Relaxed structures from a DFT study of interstitial O near the interface of Al2O3 on As-terminated In0.5Ga0.5As(001)

They can include metastable forms and reference structures, such as a clean host or a free molecule. Learned potentials proposed many of the starting structures, and made any amorphous part.

A periodic cell (Al116As112Ga48H8In48O163, charge -2), relaxed in HSE06:
495
Lattice="11.849 11.7451 0 -11.849 11.7451 0 -0.5169 -0.4714 31.2563" pbc="T T T"
As 4.165 4.731 0.184
As -10.923 12.459 0.207
As 0.927 12.492 0.244
As 7.952 13.807 0.248
As -3.91 13.853 0.165
As 4.161 16.477 0.205
As -3.732 7.74 0.279
As -3.716 19.492 0.264
As -1.202 4.826 0.391
H 5.258 5.774 0.364
As -1.193 16.596 0.388
H 5.263 17.507 0.4
As 0.658 6.5 0.467
As 0.679 18.253 0.494
As -8.38 9.359 0.603
As -2.243 9.694 0.636
As 9.613 9.697 0.643
As 3.443 9.358 0.672
In -0.041 2.744 1.545
In -6.062 8.732 1.546
In 5.791 8.725 1.545
Ga -9.181 11.479 1.592
Ga 2.652 11.491 1.632
In -0.051 14.519 1.565
In -6.102 14.699 1.63
Ga -3.322 11.769 1.712
In 5.728 14.692 1.669
Ga 8.534 11.746 1.757
Ga 2.626 5.725 1.875
Ga -2.84 5.922 1.87
In -0.148 8.601 1.876
Ga 2.634 17.47 1.902
Ga -2.837 17.681 1.867
In -0.142 20.36 1.88
As -7.714 13.073 2.986
As 4.126 13.068 3.022
As -4.465 4.401 3.119
As -1.772 13.147 3.099
As 10.099 13.131 3.111
As -4.466 16.155 3.104
As 4.188 7.193 3.171
As -4.596 10.189 3.187
As 7.251 10.169 3.204
As 4.193 18.951 3.179
As 1.427 4.112 3.27
As 1.383 10.132 3.308
As 1.423 15.867 3.294
As 1.407 21.883 3.293
As -1.702 7.286 3.511
As -1.698 19.039 3.509
In -6.189 11.675 4.628
In 5.663 11.662 4.644
Ga -3.162 14.579 4.591
Ga 8.7 14.565 4.594
In 5.718 5.72 4.684
Ga 2.805 8.635 4.683
In -0.274 11.622 4.663
In 11.598 11.613 4.669
Ga -8.988 14.471 4.671
Ga 2.851 14.473 4.692
In 5.718 17.469 4.688
Ga 2.807 20.389 4.687
In -0.117 5.636 4.761
Ga 8.654 8.748 4.776
Ga -3.199 8.757 4.764
In -0.124 17.394 4.773
As 4.136 10.149 6.143
As -7.714 10.167 6.138
As -10.417 13.032 6.121
As 1.417 13.029 6.126
As -4.531 13.103 6.084
As 7.329 13.089 6.088
As -1.805 4.227 6.158
As 4.183 4.206 6.163
As -4.561 7.224 6.161
As 1.458 7.166 6.172
As -1.809 10.185 6.207
As 10.05 10.181 6.207
As -1.816 15.981 6.161
As 4.181 15.956 6.169
As 1.453 18.926 6.175
As -4.561 18.961 6.165
In -0.161 2.766 7.602
Ga -3.166 5.742 7.609
Ga 2.805 5.692 7.627
In -6.131 8.706 7.64
In -0.177 8.65 7.613
Ga -9.084 11.586 7.647
Ga 2.765 11.578 7.638
Ga 8.675 11.641 7.632
Ga -3.18 11.659 7.623
In -0.171 14.52 7.601
In 5.772 14.508 7.649
Ga 2.796 17.446 7.622
Ga -3.17 17.492 7.627
In -0.182 20.397 7.63
In 5.725 8.695 7.653
In -6.079 14.518 7.66
As 1.415 4.246 9.082
As -4.508 4.273 9.098
As -1.794 7.194 9.083
As 4.151 7.168 9.086
As -10.444 10.118 9.114
As 1.414 10.105 9.105
As -4.523 10.174 9.093
As 7.339 10.156 9.108
As 4.158 13.039 9.101
As -7.697 13.051 9.114
As -1.784 13.084 9.079
As 10.081 13.068 9.078
As -4.519 16.028 9.117
As 1.404 16.005 9.078
As -1.797 18.944 9.102
As 4.14 18.931 9.073
Ga -3.122 2.794 10.544
In -0.192 11.599 10.543
Ga 2.786 14.538 10.538
Ga 2.787 2.794 10.573
In -0.219 5.688 10.552
In 5.719 5.735 10.617
Ga 2.784 8.606 10.571
Ga -3.156 8.692 10.557
Ga 8.7 8.683 10.608
In -6.092 11.612 10.621
In 5.753 11.59 10.62
In 11.644 11.586 10.582
Ga -3.119 14.567 10.562
In -0.222 17.441 10.572
In 5.712 17.473 10.564
Ga 2.766 20.356 10.569
As 1.366 7.145 12.012
As -4.544 7.21 12.004
As -7.662 10.049 12.006
As 4.203 10.023 12.022
As -1.774 10.146 12.026
As -10.465 13.102 12.013
As -4.492 13.146 12.041
As 1.387 13.109 11.979
As 7.376 13.111 12.03
As 4.144 15.984 12.042
As 1.363 18.906 12.029
As -1.758 4.189 12.058
As 4.139 4.236 12.088
As 10.066 10.155 12.083
As -1.768 15.96 12.088
As -4.535 18.95 12.063
Ga -9.048 11.578 13.347
Ga 2.8 11.579 13.304
Ga -3.19 5.69 13.408
Ga 2.685 5.671 13.523
In -0.192 8.644 13.494
Ga -3.084 11.7 13.479
In 5.796 14.558 13.534
Ga 2.69 17.394 13.492
Ga -3.172 17.456 13.509
In -0.204 20.383 13.548
In -0.176 2.751 13.631
In -6.092 8.628 13.596
Ga 8.654 11.629 13.576
In -0.142 14.521 13.608
In -6.029 14.604 13.611
In 5.805 8.666 13.674
As -10.402 10.208 14.842
As 1.405 10.244 14.8
As -7.695 12.995 14.82
As 4.166 12.968 14.784
As -1.876 7.129 14.862
As -4.448 10.255 14.893
As 4.034 18.851 14.937
As -4.53 4.385 15.046
As 4.023 7.118 14.955
As -1.823 18.874 14.954
As 7.549 10.07 15.065
As -1.706 13.036 15.102
As 1.436 15.964 15.127
As -4.516 16.146 15.146
As -1.716 1.28 15.161
As 1.385 4.219 15.152
Ga -9.007 8.802 16.318
Ga -3.065 8.766 16.304
Ga 2.819 8.865 16.266
In 5.669 11.435 16.267
In -6.214 11.538 16.396
Ga 2.814 14.25 16.396
Ga -3.143 2.885 16.457
In -0.326 5.772 16.477
Ga -9.063 14.255 16.455
Ga -3.055 14.617 16.497
In -0.334 17.399 16.522
In -11.922 11.445 16.634
In -0.083 11.509 16.609
In 5.537 17.445 16.57
In 5.534 5.767 16.661
Ga -2.9 19.938 16.965
As -5.262 7.958 17.518
As 0.725 7.971 17.472
As 6.346 8.081 17.614
As 0.814 19.607 17.551
H 8.41 12.053 17.73
As 7.29 13.078 17.724
H -3.429 12.02 17.773
As -9.719 12.299 17.806
As 2.139 12.309 17.763
As -4.512 13.083 17.773
As 4.606 15.232 17.755
As -7.287 15.258 17.796
As -1.209 9.452 17.903
As -7.153 9.578 17.877
As 4.513 9.711 17.886
O -3.004 18.49 18.075
As -1.001 21.183 18.103
As -1.728 15.963 18.2
As -1.862 4.514 18.26
H 1.054 7.676 18.921
H 1.29 19.315 18.96
Al 3.051 15.698 19.43
Al 2.997 3.966 19.46
Al -3.2 17.655 19.579
O 1.454 16.388 19.741
O 1.398 4.68 19.776
O -4.945 5.889 19.844
O -2.205 11.434 19.753
O 9.548 11.514 19.78
Al -0.068 15.371 19.82
O -5.006 17.684 19.825
O -0.025 1.981 19.932
Al -0.172 3.772 19.878
Al -4.917 7.837 19.912
Al -3.194 5.706 19.998
Al 6.86 7.864 19.962
O 0.078 13.594 20.011
Al 1.662 12.73 20.093
Al -10.311 12.789 20.085
Al 7.441 13.495 20.127
O -4.9 9.607 20.19
O 6.862 9.652 20.227
Al -4.363 13.492 20.203
O -7.334 12.113 20.344
O 4.454 12.125 20.337
Al -1.49 1.109 20.421
O -3.065 7.481 20.421
O -2.761 2.377 20.494
Al -3.513 10.66 20.52
Al 8.258 10.68 20.532
Al -1.403 12.734 20.49
O -2.665 14.005 20.498
O 3.858 16.917 20.545
O 3.806 5.171 20.592
Al -6.223 10.825 20.589
Al 5.552 10.839 20.625
O -3.229 19.323 20.591
Al -7.343 13.74 20.731
O -9.126 14.25 20.688
O 2.779 14.261 20.684
O -5.739 14.54 20.696
O 6.121 14.562 20.718
Al 4.527 13.736 20.767
Al -6.344 5.737 20.891
Al 5.469 5.774 20.865
O -4.717 11.904 20.932
O 7.071 11.95 20.938
Al 2.163 17.589 21.023
Al 2.116 5.849 21.065
O -6.371 7.503 21.099
O 5.405 7.524 21.158
O -10.823 11.624 21.279
O 1.235 11.569 21.301
O -2.984 16.701 21.331
O 2.601 7.523 21.437
O 2.647 19.274 21.406
O -0.687 3.826 21.63
O -3.09 4.954 21.637
O 0.356 6.39 21.622
O -0.61 15.534 21.552
O 0.432 18.102 21.583
Al -2.008 8.256 21.676
Al -2.129 20.045 21.793
O -0.315 8.902 21.855
O -2.728 9.873 21.898
Al -2.455 15.097 21.907
O -0.38 20.587 21.912
Al -2.531 3.303 22.033
Al -7.687 8.321 21.995
O -7.106 10.043 21.998
O 9.08 9.97 21.952
O 4.681 10.054 22.036
Al 4.099 8.33 22.057
O -1.411 0.894 22.237
O -1.291 12.442 22.277
O -5.586 5.113 22.425
Al 1.056 7.856 22.406
Al 0.651 10.404 22.386
Al -5.643 15.095 22.441
O -5.534 16.897 22.364
Al 1.064 19.569 22.386
Al 0.597 22.105 22.35
O 1.969 4.78 22.521
O 4.454 14.384 22.513
O -7.42 14.455 22.482
Al 6.212 15.053 22.484
O 2.053 16.505 22.481
O -4.021 14.33 22.573
Al 0.251 16.682 22.583
Al -3.789 17.527 22.636
Al 2.715 3.211 22.692
Al 0.174 4.998 22.659
O 7.811 14.244 22.696
Al 2.745 14.926 22.687
Al -3.916 5.909 22.94
O -2.559 7.175 23.006
O -9.959 9.395 23.017
Al 9.758 11.15 23.044
O 1.919 9.392 23.053
O -2.719 18.902 23.06
Al -2.097 10.87 23.215
Al -0.42 1.943 23.299
O 1.256 2.427 23.271
Al -0.416 13.629 23.286
O 1.272 14.183 23.288
Al -7.038 11.026 23.541
Al 4.772 10.965 23.603
O -1.725 14.774 23.614
O -1.758 3.034 23.699
O -7.733 7.731 23.703
O -5.932 12.562 23.713
O 4.042 7.738 23.769
O -0.434 10.714 23.842
O 5.886 12.459 23.789
O -0.519 22.533 23.756
O -3.362 11.804 23.992
Al -4.337 13.285 23.964
O 1.179 7.322 24.112
O 8.466 11.67 24.073
O -8.281 12.291 24.093
O 3.528 12.268 24.132
Al 7.47 13.157 24.056
O 1.27 19.025 24.082
O -4.76 7.09 24.21
O -3.473 16.606 24.188
O -0.426 5.187 24.348
O -5.715 10.072 24.35
O 6.122 14.88 24.333
O -5.695 14.99 24.293
O -0.336 16.894 24.261
O -3.543 4.877 24.415
O 6.092 9.954 24.381
Al -7.193 13.75 24.396
Al 4.638 13.681 24.441
Al -9.263 8.571 24.526
O -2.808 9.471 24.526
O 3.184 3.288 24.588
Al -3.056 7.754 24.622
Al 2.534 8.592 24.584
O 3.246 15.043 24.606
O -4.894 18.536 24.637
Al -6.452 7.183 24.768
O 8.922 9.139 24.841
O -8.086 9.985 24.803
Al -1.878 16.11 24.84
Al -3.168 19.194 24.778
Al -1.906 4.302 24.926
Al 5.236 7.155 24.916
O 3.728 9.989 24.878
Al -4.136 10.499 24.941
O -0.031 1.41 24.955
Al 7.705 10.293 24.975
O -0.015 13.176 24.974
Al -5.171 16.632 24.966
Al -5.17 4.611 25.113
Al 1.537 2.38 25.174
Al 1.547 14.161 25.178
O 4.946 5.442 25.263
Al -12.001 11.474 25.347
O 5.134 17.227 25.261
Al 0.867 17.781 25.297
Al 0.761 6.136 25.354
Al -0.125 11.5 25.385
Al -8.832 11.453 25.621
Al 3.002 11.472 25.688
O -3.934 13.474 25.748
Al 3.489 4.591 25.801
O 7.906 13.398 25.822
Al 3.622 16.348 25.799
O -10.517 10.741 25.876
O 2.53 17.659 25.927
O 2.402 5.912 25.98
O -2.304 7.025 25.973
Al -6.534 9.865 25.954
Al 5.278 9.866 26.012
O 1.339 10.77 25.962
O -2.198 18.396 25.975
O 0.986 3.655 26.224
O -6.917 13.801 26.223
O 1.023 15.469 26.214
O -6.518 8.105 26.29
O 2.166 8.446 26.333
O -9.396 13.033 26.256
O 2.448 13.076 26.282
O 4.94 13.705 26.27
O 2.251 20.202 26.286
O 5.198 8.126 26.394
O -1.968 15.239 26.385
O -2.002 3.45 26.466
O -1.519 11.836 26.465
O 10.344 11.799 26.476
Al -2.316 13.465 26.539
Al -2.324 1.661 26.624
O -4.743 10.261 26.571
O 7.021 10.286 26.613
Al -5.284 14.242 26.615
O -4.993 15.999 26.631
O -7.44 11.129 26.835
Al 6.555 14.064 26.763
O 6.813 15.827 26.761
O 4.367 11.118 26.913
O 0.359 18.431 26.884
O 0.245 6.723 26.96
Al -1.225 19.212 27.19
O -0.706 20.938 27.215
Al -1.308 7.592 27.271
O -0.731 9.283 27.288
Al 1.13 21.289 27.294
Al 1.108 9.579 27.359
O 3.532 15.601 27.447
Al 2.178 18.75 27.434
O 3.425 3.849 27.46
Al 2.115 6.999 27.5
Al -8.355 13.779 27.497
Al 3.504 13.782 27.536
Al 10.615 10.767 27.94
Al 1.12 3.65 27.961
Al -6.633 7.629 28.024
Al -1.235 10.876 27.973
Al 1.112 15.411 27.957
Al 5.162 7.65 28.116
Al 7.67 10.012 28.236
Al -4.171 10.051 28.238
Al -2.161 15.508 28.22
O 3.844 18.281 28.242
Al -2.164 3.701 28.323
Al -5.093 4.845 28.348
O 3.796 6.55 28.285
O 8.405 8.463 28.341
O -11.393 11.074 28.348
O -2.48 13.73 28.31
O -4.958 13.848 28.293
Al -5.099 16.655 28.262
O -2.476 1.926 28.389
O -5.259 6.583 28.414
O -3.475 8.492 28.399
O 0.448 11.157 28.39
O 6.896 13.751 28.428
O 6.561 6.63 28.457
O 1.827 2.1 28.595
Al -7.1 11.251 28.596
O 1.849 13.889 28.614
O -0.498 15.864 28.643
O 1.797 20.198 28.62
O -0.497 4.107 28.659
O 1.664 5.298 28.703
O 1.754 8.478 28.677
O 9.042 11.1 28.674
O -2.819 11.162 28.678
Al 4.738 11.215 28.671
O -3.394 16.699 28.716
O 1.702 17.012 28.715
O -3.394 4.909 28.768
O -1.548 6.774 28.848
O -7.127 9.172 28.751
O -1.478 18.507 28.822
O 4.676 9.188 28.857
O -7.395 13.103 28.858
O 4.449 13.088 28.912
Al 3.603 4.898 28.96
O -5.312 11.227 28.959
O 6.544 11.163 29.036
Al 3.611 16.642 28.964
Al -3.435 6.875 29.105
Al -3.872 12.622 29.096
O -6.432 15.88 29.127
Al -3.396 18.618 29.085
O -8.865 11.049 29.151
O 2.959 11.065 29.226
Al 7.99 12.527 29.201
O 5.432 15.842 29.222
Al -0.101 5.744 29.297
Al -10.315 12.179 29.31
Al -0.068 17.473 29.34
Al 1.541 12.227 29.36
Al -8.774 9.289 29.545
Al 3.022 9.307 29.623
Al -6.163 14.14 29.589
Al 5.672 14.099 29.695
H -2.353 9.425 30.459
H -2.352 21.193 30.467
